DFT results

## Ru2AlCu (R-3m), on the lattice of Ru2NiCu
HISS results
calculated band gap: 0.00 eV